orthorhombic zinc silicon nitride in Pna21, no. 33, neutral missing nitrogen atom (v_{N}), Wyckoff 4a, (x, y, z) = (0.06, 0.6, 0.35), N-rich chemical potentials by r2SCAN → defect formation energy 5.37 eV